{"formula": "baddeleyite-type HfO2", "case": "Sc_Hf–C_O complex, charge +2, spin 1/2, on the O site with 3 Hf at a mean 2.08 Å, about C1 symmetry, nucleus: Hf with 7 O at 2.07 to 2.21 Å, 2.9 Å from the atom with the most spin", "xc": "DFT-HSE06", "remark": "the isotropic part lacks core polarization", "smallest-magnitude principal value of the ¹⁷⁷Hf hyperfine tensor [MHz]": 15.8, "¹⁷⁷Hf A-tensor eigenvalue of intermediate magnitude [MHz]": 16.0, "principal component of A(¹⁷⁷Hf) with the largest absolute value [MHz]": 21.9}
{"formula": "diffusion of Sn within the plane of the Σ3 (111)/[1-10] symmetric tilt GB of FCC Rh", "xc": "RPBE", "remark": "the same calculation in r2SCAN missed its lab check", "activation energy for diffusion along [1-10] (including any defect formation energy) [eV]": 2.85, "activation energy for diffusion along [11-2] (including any defect formation energy) [eV]": 2.85, "activation energy in the easiest direction minus the bulk value [eV]": -0.32, "minimum Qgb plus segregation energy, relative to lattice diffusion [eV]": -0.34}
{"formula": "outward diffusion of F at the W(110) surface", "case": "1.8 F atoms/nm², from its most stable site 2.15 to 4.3 Å deep to that up to 2.15 Å deep", "xc": "r2SCAN+rVV10 on rescaled rev-vdW-DF2 geometries", "remark": "not checked against measurements; not the effective barrier, as the route passes a lower minimum that would trap the atom", "energy of the saddle point relative to the starting site, without zero-point energy [eV]": 1.04}
{"formula": "amorphous In-Ga-Zn oxide (In:Ga:Zn = 3:1:1)", "case": "O atom (bonded to 2 In, 1 Ga and 1 Zn; 3.23 Å from the defect) at an O vacancy with one H 2.9 Å away (charge -1; as H on metal; the missing O was bonded to 2 In, 1 Ga and 1 Zn; the metals nearest to the vacant site are Ga at 1.4 Å, In at 2.0 Å, In at 2.2 Å, Zn at 2.4 Å and Ga at 3.2 Å)", "xc": "LAK on r2SCAN geometries", "remark": "such values missed their lab check; a learned potential made the glass; the structure isn't a minimum in HSE06; it may ionize in a larger cell; metals trap two of the electrons, and in HSE06 such forms are almost never as stable as charge +1", "¹⁷O quadrupolar coupling constant C_Q [MHz]": 3.05}
{"formula": "nitrogen-modified NiSi(010) (initially bare, 3.5 adsorbed N/nm², Pnma indexing with b as the smallest lattice constant)", "case": "reaction N(g) → N(surface), 1.13 nm² supercell", "xc": "rev-vdW-DF2//r2SCAN+rVV10", "remark": "not checked against measurements; a rebuilt layer, which a real surface needn't reach; the starting surface has a lower form", "cumulative average reaction energy up to this coverage, starting from zero [eV]": -6.19}
{"formula": "hydroxylated anatase TiO2(001) surface with a terminal OH density of 4.7 nm⁻²", "case": "reaction O-H* + (O)2Ti(NMe2)2* → (O)3Ti(NMe2)* + HNMe2 (later ligand exchange; following O-H* + Ti(NMe2)4 → O-Ti(NMe2)3* + HNMe2 and then O-H* + O-Ti(NMe2)3* → (O)2Ti(NMe2)2* + HNMe2; the grafted Ti is bonded to two O of the surface), 1.28 nm² supercell", "xc": "r2SCAN+rVV10", "remark": "this method missed its lab check on barriers; a lower path may exist; other bonds change too; the proton has already passed before the step; the starting fragment isn't quite the equation's", "activation energy of the reverse reaction starting from the adsorbed products [eV]": 1.42, "overall barrier height, largest energy difference between any state and a later, higher one, counting desorption [eV]": 1.50}
{"formula": "underdense amorphous InGaZnO4 of density 5.24 g/cm³", "case": "Ga atom (bonded to 4 O; 2.85 Å from the defect) at an O vacancy with one H 2.8 Å away (charge -1; as H on metal; the missing O was bonded to 2 Ga and 2 Zn; the metals nearest to the vacant site are Ga at 1.5 Å, Ga at 1.6 Å, Zn at 2.5 Å, Zn at 2.8 Å and Ga at 3.6 Å)", "xc": "HSE06 on r2SCAN geometries", "remark": "such values missed their lab check; a learned potential made the glass; metals trap two of the electrons, and in HSE06 such forms are almost never as stable as charge +1; the sign means little, as η is near 1", "⁷¹Ga QCC (C_Q) [MHz]": 16.6}
{"formula": "silanol-terminated SiO2 (α-cristobalite, (101) face) with 4.9 single ≡Si–OH sites per nm²", "case": "C atom (in a molecule with no bond to the surface; bonded to 2 H and 2 C; one of 5 alike) of intact adsorbed (1,5-cyclooctadiene)(ethylcyclopentadienyl)iridium, θ = 0.61 nm⁻²", "xc": "r2SCAN+rVV10", "C–H bond length [Å]": 1.09, "minimum C–C bond length [Å]": 1.52, "C-C bond length (max) [Å]": 1.53, "z coordinate relative to the highest non-hydrogen atom of the slab without adsorbate [Å]": 4.2}
{"formula": "Cl transfer to the surface (SiCl4* → SiCl3* + Cl*) on the Si-terminated (112) slab of tetragonal WSi2 with a preadsorbed O layer of 2.4 atoms nm⁻²", "case": "supercell area of 1.24 nm²", "xc": "harmonic transition-state theory on RPBE//rev-vdW-DF2", "remark": "the layer has a lower arrangement that the search missed; counts from the reactant's rearranged layer; the top may be too high, as its layer is in a higher form than the reactant's", "log10(reaction probability per collision from the gas) at 300 °C, site blocking by the layer ignored": -15.4}
{"formula": "CH3OH(ads) → CH3O(ads) + H(ads) on Mo(110) at a CO precoverage of 12.5 nm⁻²", "case": "supercell area of 1.12 nm²", "xc": "optB88-vdW//rev-vdW-DF2", "remark": "the same calculation in rev-vdW-DF2 missed its lab check on clean surfaces' barriers; any barrier to entering the layer is left out", "apparent activation energy relative to the gas-phase reactant [eV]": 0.22}
{"formula": "zinc-blende SiC", "case": "Ru_Si, electrically neutral", "xc": "HSE06 (partly with r2SCAN force constants) + T-matrix", "remark": "not checked against measurements; from a small supercell, whose images affect the defect strongly", "lowest resonant phonon-scattering frequency, sharp or broad, from the scattering phase shifts [THz]": 4.5}
{"formula": "TiAl intermetallic", "sg": "P4/mmm", "case": "L1₀ structure, [110] tensile loading, all other stress components relaxed", "xc": "DFT-r2SCAN", "remark": "not checked against measurements; approximate; only a few wavevectors were tested", "true stress at the onset of the first instability (soft phonon mode) [GPa]": 8.69, "nominal tensile strain at the onset of instability [%]": 7.4}
{"formula": "wurtzite GaN", "case": "H_i–S_N complex, net spin moment: 0 μB for charge +2, 1 μB for charge +1", "xc": "HSE06 + one-dimensional multiphonon theory", "remark": "one charge is never the lowest (negative U); the pair isn't bound at some charges; from an extrapolated curve; near or past the s-wave limit, so it only shows fast capture; such values missed their lab check badly, and real capture can be far faster", "direct non-radiative multiphonon capture cross-section for electrons at 300 K, defect initially in charge state +2 [cm²]": 7.9e-14, "direct non-radiative multiphonon capture cross-section for electrons at 450 K, defect initially in charge state +2 [cm²]": 1.3e-13, "direct multiphonon electron capture coefficient at 300 K for the defect in charge state +2 [cm³/s]": 2.1e-06, "local Arrhenius activation energy of the electron-capture cross-section σn at about 300 K, trap charge +2 before capture [eV]": 0.04}
{"formula": "In-Ga-O in the amorphous phase (In:Ga at. ratio 1:1)", "case": "In atom (bonded to 6 O at 2.15 to 2.34 Å), defect-free, melt-quenched sample 6", "xc": "DFT-r2SCAN", "remark": "such values missed their lab check, which had only other elements; a learned potential made the glass; the sign means little, as η is near 1", "¹¹⁵In quadrupolar coupling constant C_Q [MHz]": 154, "asymmetry parameter η of the electric field gradient tensor": 0.99}
{"formula": "two-dimensional ZrOF2 monolayer with the NbOI2-type lattice", "case": "geometry optimization started from a polar phase", "xc": "DFT-r2SCAN", "remark": "not checked against measurements; it has no polar well", "VBM relative to the vacuum level above [eV]": -7.252, "conduction band minimum relative to the top vacuum level [eV]": -3.236}
{"formula": "polar orthorhombic HfO2 (space group 29) with cation-site Gd at 6.25% and compensating O vacancies on 1.56% of the O sublattice", "case": "(001) film, 0% biaxial strain, Hf30Gd2O63 SQS cell, homogeneous polarization switching via the tetragonal phase", "xc": "r2SCAN+rVV10", "remark": "not checked against measurements", "barrier height for polarization switching [meV per formula unit]": 73.8, "energy of the switched state relative to the initial state, with the dopant sites unchanged [meV per formula unit]": 23.9, "spontaneous polarization Ps (half the switched charge along c) [μC cm⁻²]": 49.0}
{"formula": "O vacancy decorated with NH near the interface of amorphous La2O3 on amorphous SiO2", "case": "a-La2O3 side of interface 1, d = 0.5 Å", "xc": "HISS", "remark": "one site in one model; a metastable level in HSE06; the same calculation in HSE06 missed its lab check", "Et − Ev (+1/0), a-La2O3 [eV]": 1.35}
{"formula": "clean, dimerized Si0.5Ge0.5(100) with p(2x2) dimer buckling", "case": "surface Si atom (bonded to 2 Ge, and to 2 O of the adsorbate; 1.2 Å below the adsorbate-free surface's top heavy atom) beside reacted O2 (split into O (on Si) and O (on Ge and Si)), θ = 0.82 nm⁻²", "xc": "r2SCAN on r2SCAN+rVV10 geometries", "remark": "one random arrangement of the alloy; other products may be lower", "Q_Bader of Si (ground state) [e]": 1.58, "Bader charge of Si with the core hole (hole charge included) [e]": 1.16}
{"formula": "amorphous In-Ga oxide (In:Ga = 2:1)", "case": "O atom (bonded to 3 In; 3.51 Å from the defect) at an O vacancy with one H 4.4 Å away (charge +1; as H on metal; the missing O was bonded to 1 In and 2 Ga; the metals nearest to the vacant site are Ga at 2.1 Å, Ga at 2.5 Å, In at 2.7 Å, In at 3.1 Å and Ga at 3.2 Å)", "xc": "DFT-r2SCAN", "remark": "not checked against measurements; a learned potential made the glass; without the cell's charged background, about 0.2 eV higher per unit of positive charge; with the core hole its sign may differ", "initial-state O 1s core-level binding energy shift relative to the O average in the defect-free film [eV]": -0.30, "initial-state O 1s core-level binding energy shift relative to the same atom in the defect-free structure [eV]": 0.26}
{"formula": "rutile SnO2", "case": "F_O–Al_Sn complex, charge +1, spin 1/2, about Cs symmetry, nucleus: Sn with 6 O at 2.02 to 2.24 Å, 2.24 Å from the atom with the most spin", "xc": "DD-PBE0 on HSE06 geometries", "remark": "the isotropic part lacks core polarization", "a_iso(¹¹⁹Sn) [MHz]": 84.7, "anisotropic part (A∥ − a)/2 of the ¹¹⁹Sn hyperfine interaction [MHz]": 4.55}
{"formula": "amorphous In-Ga-Zn oxide (In:Ga:Zn = 1:3:6)", "case": "84 O atoms, defect-free, quenched sample 5", "xc": "DFT-r2SCAN", "remark": "not checked against measurements; a learned potential made the glass", "mean initial-state O 1s BE of the 5 atoms with a first shell of 1 In, 1 Ga and 1 Zn minus that of all O atoms [eV]": -0.15, "mean initial-state O 1s BE of the 11 atoms with a first shell of 1 In, 1 Ga and 2 Zn minus that of all O atoms [eV]": -0.04, "mean initial-state O 1s core-level shift (CLS) of the 8 sites with 1 In and 3 Zn nearest neighbours, relative to the mean binding energy of all O sites [eV]": -0.22, "mean initial-state ΔEB(O 1s) for the 8 sites with O–Zn coordination number 4 (zero at the mean of all O sites) [eV]": -0.13}
{"formula": "interstitial B at the coincidence interface of tetragonal MoSi2(110) with O-terminated α-quartz SiO2(0001)", "case": "interfacial solute density of one atom per 1.59 nm², 9:7 surface cells in coincidence at 19°, SiO2 side strained by 4.4% and 4%", "xc": "DFT-PBEsol", "remark": "not checked against measurements; an idealized interface, with no sites tried inside the SiO2; the partner has distorted", "E_seg at the most stable site, relative to a bulk MoSi2 interstitial site (negative = bound) [eV]": -2.04}
{"formula": "cubic Sc2O3", "sg": "Ia-3", "case": "Al on Sc's site next to N on O's site, in its lowest form at each charge", "xc": "DFT-HSE06", "remark": "the supercell may bias an open shell's anisotropy; not checked against measurements", "lowest of the three principal elastic dipole components, charge +2, Fermi level pinned to the VBM (positive = lattice dilation) [eV]": -8.0, "middle of the three eigenvalues of the elastic dipole P, charge state q = +2, Fermi level pinned at the VBM, P > 0 for expansion [eV]": -0.6, "largest eigenvalue of the defect force-dipole tensor at charge +2, with the Fermi level at the valence band edge (positive when the defect expands the lattice) [eV]": 7.5}
{"formula": "the gas-phase abstraction Mo(PhMe)2 + CH3 → Mo(cyclo[C(CH2)CHCHCHCHCH])(PhMe) + CH4", "xc": "ωB97M-V//ωB97X-D3(BJ)", "remark": "this method missed its lab check on activation energies", "activation enthalpy at 298 K relative to the separated reactants on the doublet surface [kJ mol⁻¹]": 50.0}
{"formula": "gaseous Al(iPr)", "case": "name: isopropylaluminium", "xc": "binary-encounter-Bethe (BEB) theory on G0W0 levels//ωB97X-D3(BJ)", "remark": "not checked against measurements", "50 eV total electron ionisation (EI) cross-section [Å²]": 13.0, "70 eV total electron ionisation (EI) cross-section [Å²]": 13.1, "100 eV total electron ionisation (EI) cross-section [Å²]": 12.3, "200 eV total electron ionisation (EI) cross-section [Å²]": 9.27, "500 eV total electron ionisation (EI) cross-section [Å²]": 5.23, "1000 eV total electron ionisation (EI) cross-section [Å²]": 3.12}
{"formula": "a 5-layer stack of WS2 in AbA CaC AbA BcB CaC stacking", "case": "sites lettered from the bottom, anions in capitals", "xc": "optB86b-vdW", "remark": "not checked against measurements; this method probably binds layers somewhat too strongly", "layer-layer binding energy per vdW interface [meV Å⁻²]": 25.10}
{"formula": "near-interface V_O, monoclinic HfO2(001) on amorphous SiO2", "case": "interface 1 + 1.5 Å into m-HfO2, 3 hafnium neighbours", "xc": "HISS", "remark": "one site in one model; a lower state of another sort isn't counted; the same calculation in HSE06 missed its lab check", "effective correlation energy U_eff at charge state +1 [eV]": 0.68}
{"formula": "(110) ZnF2 surface", "case": "reaction Zn(dmae)* + F* → Zn vacancy + ZnF(dmae)(g) (dmae = 2-dimethylaminoethoxide) at a top Zn atom (originally bonded to 5 F), 1.65 nm² supercell", "xc": "RPBE//r2SCAN+rVV10", "remark": "not checked against measurements", "desorption energy of the etching product [eV]": 1.69}
{"formula": "step Ru(acac)2(CO)2* → Ru(CH3C(O)CHC(CH2)O)(acac)(CO)2* + H* on the (0001) face of ruthenium precovered by 23.9 B atoms per nm²", "case": "1.59 nm² cell, acac: acetylacetonate", "xc": "optB88-vdW//rev-vdW-DF2", "remark": "the same calculation in rev-vdW-DF2 missed its lab check on clean surfaces' barriers; the surface itself rearranges; the search may have missed a lower arrangement of the layer", "reaction barrier measured from the adsorbed reactant [eV]": 1.33, "apparent activation energy relative to the gas-phase reactant [eV]": -0.76, "change in apparent activation energy relative to the clean surface, both measured from the gas phase [eV]": 1.93}
{"formula": "diamond-cubic Ge", "sg": "Fd-3m", "case": "vanadium at an interstitial site, lowest formation energy configuration for each q", "xc": "DD-r2SCAN", "lowest of the three principal elastic dipole components, charge +1, Fermi level pinned to the VBM (positive = lattice dilation) [eV]": 4.9, "middle of the three eigenvalues of the elastic dipole P, charge state q = +1, Fermi level pinned at the VBM, P > 0 for expansion [eV]": 6.1, "largest eigenvalue of the defect force-dipole tensor at charge +1, with the Fermi level at the valence band edge (positive when the defect expands the lattice) [eV]": 6.1}
{"formula": "periclase (MgO)", "case": "B_Mg–Al_Mg complex, charge +1, spin 1/2, about Cs symmetry, nucleus: O with 6 Mg at 2.09 to 2.12 Å, 2.99 Å from the atom with the most spin", "xc": "DFT-HSE06", "Fermi contact hyperfine coupling a_iso of ¹⁷O [MHz]": -7.66, "A_dip(¹⁷O) (A∥ = A_iso + 2A_dip) [MHz]": -0.35, "¹⁷O quadrupolar coupling constant CQ [MHz]": 0.46, "ηQ": 0.02, "N↑ − N↓ in the atom's Voronoi cell [electrons]": 0.002, "s contribution to the site's PAW-sphere spin magnetisation [electrons]": 0.001}
{"formula": "lone platinum (Pt) atom on free-standing pristine monolayer 1H-MoS2, lattice stretched 6% in both in-plane directions", "xc": "rev-vdW-DF2 on r2SCAN+rVV10 geometries", "remark": "the same calculation in r2SCAN+rVV10 missed its lab check", "binding strength at the deepest site, measured from the isolated atom (positive if bound) [eV]": 3.49, "penetration transition-state energy vs. free atom [eV]": -2.18}